Formula, Symmetry, System, Method, Result, experiment
PdTi5, Cmmm, "(100)-oriented surface, 8.7 Å thin film", DFT (PBEsol), work function φ 4.28 eV, -
Pb3O4, P42/mbc, "Mo substituting for Pb (3-fold site), 1 in 12", DD-r2SCANH, calculated largest gap near E_F 2.430 eV; calculated highest occupied to lowest unoccupied eigenvalue gap 2.430 eV, Pb3O4 (P42/mbc): band gap 2.1 eV (n-type)